Simulation summary

compound  symmetry  system  theory  remark  result
bare TiN(100)  -  Cl atom (bonded to Si, and to Ti of the surface; Cl-Si 2.35 Å, Cl-surface Ti 2.52 Å; one of 2 alike) of intact adsorbed SiMeCl3, coverage 0.86 per nm²  r2SCAN+rVV10  at best metastable, as a reacted form is lower  vertical position with respect to the top non-H surface atom prior to adsorption 2.4 Å
bixbyite Sc2O3  -  nitrogen-vacancy pair (N_O–V_O), most stable geometry for each charge state  HSE06  not checked against measurements  lowest principal value of the force dipole tensor at defect charge q = -1, Fermi level at the top of the valence band (positive when it dilates the crystal) 2.9 eV; P2 (principal elastic dipole components ordered P1 ≤ P2 ≤ P3, positive = expansive), q = -1, EF = E_VBM 3.3 eV; largest elastic dipole eigenvalue at charge -1, Fermi energy at the valence-band maximum (positive if the lattice expands) 5.0 eV
gas-phase reaction between SiCl4 and GeH3 yielding SiCl3 and GeH3Cl by abstraction  -  -  CCSD(T)//ωB97X-D3(BJ)  the same calculation in ωB97M-V missed its lab check on activation energies; its basis overbinds saddles with such heavy atoms, so the barrier is probably too low  298 K activation enthalpy for the doublet channel measured from the separated-reactant asymptote 90.4 kJ/mol
aqueous cleavage of the Si-O bond of Si-OH at a corner of the cage Si4O6, whose other corners bear H (a cluster model of SiO2) by acid hydrolysis with H3O⁺  -  associative pathway, 3 additional explicit waters, etchant concentration 1 mol/L  PBE0-D3(BJ)/SMD//B3LYP-D4  this method missed its lab check; probably too high, as the hydronium must stay beside the bond  relative free energy ΔG of the adduct INT3 at 25 °C with the separated reactants as reference 60.5 kJ/mol; ΔG(isolated reactants → Si–O cleavage TS4) at 25 °C 68.6 kJ/mol; relative free energy of the product complex (PC) at 25 °C, with the sum of the isolated reactants set to zero 27.2 kJ/mol
rutile TiO2  P42/mnm  iridium on the titanium site (Ir_Ti), net magnetization 1 μB (q = 0), 0 μB (q = -1)  HISS  depends on the cell's size; such values missed their lab check  vertical optical emission energy, conduction band to defect, charge 0 before capture 1.00 eV; vertical optical transition energy for electron ionization at q = -1 2.51 eV
AlN(0001) with 75% F coverage relative to the top-layer Al sites  -  O atom (bonded to H and C, and to Al of the surface; donating an H bond to F) of intact adsorbed acetylacetone (enol), adsorbate coverage of 1.00 per nm²  HSE06 ΔSCF on r2SCAN+rVV10 geometries  not checked against measurements; the slab has an unscreened polarization field; a bond of the surface opens  O 1s XPS binding-energy shift w.r.t. O bonded to H and C in gas-phase 2,4-pentanedione (Hacac) 1.87 eV
Rh  Fm-3m  (7 7 -1) surface, unreconstructed, vicinal to (110)  PBEsol  not checked against measurements  E_vac − EF 4.76 eV
initially bare Ag(111), after adsorbing 27.8 O per nm²  -  0.86 nm² cell  r2SCAN+rVV10  a rebuilt layer, which a real surface needn't reach; the slab may be too thin; this method missed its lab check on level shifts  electronic work function 5.68 eV; work function change upon surface modification 1.17 eV
HfSiO4  I41/amd  N on O's site next to Si on Hf's site, charge -2, spin 1/2, about C1 symmetry  DD-PBE0 on HSE06 geometries  -  total spin population on the Hf atoms 0.01 electrons; total spin population on the N atoms 0.06 electrons; total spin population on the O atoms 0.28 electrons; total spin population on the Si atoms 0.64 electrons
missing O atom near the interface of SiO2 on a relaxed Si0.25Ge0.75(001) substrate  -  distance to interface 1 = 0.0 Å, in a-SiO2, Si coordination number 2  HSE06  one site in one model  total spin magnetization in charge state -1 1 Bohr magnetons; shortest Si–Si internuclear distance across the vacancy with defect charge q = -1 3.99 Å; largest atomic Hirshfeld spin population, on Si, charge state -1 0.54 Bohr magnetons
non-crystalline In–Ga–Zn oxide with [In]:[Ga]:[Zn] = 1:4:1  -  In atom (bonded to 6 O; 2.63 Å from the defect) at interstitial H (charge +1; as a hydroxyl; nearest metals Zn at 2.5 Å, Ga at 2.6 Å, In at 2.6 Å, Ga at 2.8 Å and Ga at 2.8 Å)  r²SCAN  not checked against measurements; a learned potential made the glass; includes a lasting rearrangement of the glass; without the cell's charged background, about 0.2 eV higher per unit of positive charge; with the core hole its sign may differ  initial-state In 1s core-level shift (CLS) from the mean In binding energy in the defect-free film 0.33 eV; initial-state ΔBE(In 1s) vs. the same atom without the defect 0.25 eV
initially clean Cu(110) surface with N at a coverage of 2.8 × 10¹⁴ cm⁻²  -  recoil ejection of N from the surface, N atom 0.02 Å below the topmost atom, with 4 N-Cu bonds to the surface, recoil along the outward surface normal, 0.72 nm² cell, 0 K  r²SCAN  -  mean d_N-Cu to the surface prior to the kick 1.86 Å; pre-kick Bader charge of the kicked N -1.07 e; mean Bader charge ⟨q_Cu⟩ of its bonding partners before the recoil 0.36 e
gas-phase ion-pair formation e⁻ + SnH2(NMe2)2 → SnH2(NMe2)⁻ + NMe2⁺ (rearranged) + e⁻  -  -  B2GP-PLYP-D3(BJ)//ωB97X-D3(BJ)  not checked against measurements  0 K thermochemical threshold energy 6.39 eV
non-crystalline In–Ga–Zn oxide with [In]:[Ga]:[Zn] = 1:3:6  -  O atom (bonded to 2 In and 2 Zn; 3.97 Å from the defect) at an O vacancy holding one H (charge -1; as H on metal; the missing O was bonded to 2 Ga and 2 Zn; nearest metals Zn at 1.8 Å, Zn at 2.2 Å, Ga at 2.7 Å, Ga at 3.1 Å and Ga at 3.4 Å)  r²SCAN  not checked against measurements; a learned potential made the glass; it may ionize in a larger cell; metals trap two of the electrons, and in HSE06 such forms are almost never as stable as charge +1; without the cell's charged background, about 0.2 eV higher per unit of positive charge; with the core hole its sign may differ  initial-state O 1s core-level shift (CLS) from the mean O binding energy in the defect-free film -0.43 eV; initial-state ΔBE(O 1s) vs. the same atom without the defect -0.16 eV
adatom of silicon on the Si-terminated (112) facet of the C11b phase of WSi2  -  surface atoms repositioned to the most stable arrangement identified in the cell of the ideal termination  PBEsol + transition-state theory with r2SCAN vibrations  the same calculation in r2SCAN missed its lab check on pure metals' adatoms; this form of the face wouldn't be stable in equilibrium  lg D_defect (D in cm²/s, 300 °C, ⊥ [11-1]) -7.1
Ga-Zn-O in the amorphous phase (Ga:Zn at. ratio 2:1)  -  O atom (bonded to 1 Ga and 2 Zn; 3.34 Å from the defect) at an O vacancy holding one H (charge -1; as H on metal; the missing O was bonded to 3 Ga; nearest metals Ga at 1.7 Å, Ga at 1.8 Å, Ga at 2.2 Å, Zn at 2.9 Å and Ga at 3.1 Å)  r²SCAN  such values missed their lab check; a learned potential made the glass; metals trap two of the electrons  ¹⁷O quadrupole coupling constant (C_Q) 5.53 MHz; quadrupolar asymmetry parameter ηQ 0.56
NH2/NH-terminated β-Si3N4(0001) (6.0 NH2/nm², 6.0 NH/nm²)  -  etch step (*N)2(*NH)Ti(NH2) + HF(g) → (*N)2(*NH)TiF + NH3(g) (HF replacing NH2; Ti in place of the reacting Si atom), lateral cell size: 1.50 nm²  r2SCAN+rVV10  the saddle covers only a later part of the step; charges from the smooth valence density  AIM atomic charge of the reacting Ti at the TS geometry 2.16 e; AIM atomic charge of the reacting N at the TS geometry -1.31 e; AIM atomic charge of the reacting F at the TS geometry -0.76 e; AIM atomic charge of the reacting H at the TS geometry 0.47 e
ferroelectric LiTaO3  R3c  Na on Ta's site  DD-RSH-CAM  -  trap level Et − Ev (0/4-) 2.76 eV; trap depth Ec − Et (0/4-) 3.78 eV
the gas-phase ion-pair formation e⁻ + SiCl2(NHtBu) → SiCl2⁻ + NHtBu⁺ (rearranged) + e⁻  -  -  CCSD(T)//ωB97X-D3(BJ)  not checked against measurements  0 K thermochemical threshold energy 6.43 eV
orthorhombic molybdenum nitride MoN  Pnma  zirconium on the molybdenum site (Zr_Mo)  r²SCAN  not checked against measurements; the perfect host can distort, which makes this less sure  solution energy of Zr relative to bulk Zr and bulk Mo -1.86 eV
bare (110) face of GaAs  -  N atom (bonded to 3 H, and to Ga of the surface) of intact adsorbed NH3, adsorbate coverage of 0.74 per nm²  r2SCAN on r2SCAN+rVV10 geometries  -  N Bader charge (ground state) -1.30 e; Bader charge on N in the core-hole state, including the charge of the hole -1.30 e; number of electrons gained by the adsorbate on core-hole formation from Bader analysis, which overestimates the charge transfer 0.32
clean (010) surface of β-Ga2O3  -  Cl atom (in ClMoO2; bonded to Mo, and to Ga of the surface) of reacted MoO2Cl2 (split into ClMoO2 (on Ga and O) and Cl (on Ga)), adsorbate coverage of 0.73 per nm²  r2SCAN+rVV10  the surface is metastable, as it has a lower form; other products may be lower  d_Cl-Mo 2.70 Å; Cl–Ga bond length to the surface 2.17 Å; vertical position with respect to the top non-H surface atom prior to adsorption 1.7 Å
gallium nitride GaN  -  boron-phosphorus pair (B_Ga–P_N), charge 0, Cs symmetry, local vibrational mode: the 3rd highest of 7, mostly of atoms other than the defect's B, in a phonon gap  r²SCAN  its lab check passed, but had no case like this  ¹¹B→¹⁰B isotope shift of the harmonic frequency for the defect's B atom 0.5 1/cm
a Si dangling bond (backed by two Si and one Ge) with added F near the interface of nitrided SiO2 on Si0.75Ge0.25(110) strained to Si  -  0.7 Å into the Si0.75Ge0.25 from interface 1  r²SCAN  one site in one model; the site was built around H, so may be tight; a lower structure may be missing; not checked against measurements  passivation reaction energy relative to F2 molecules, with the Fermi level at Si0.75Ge0.25 midgap (negative if exothermic) -4.88 eV; HF-based passivation reaction energy with 1/2 H2 by-product (negative if exothermic), Fermi energy at mid-gap of Si0.75Ge0.25 -2.06 eV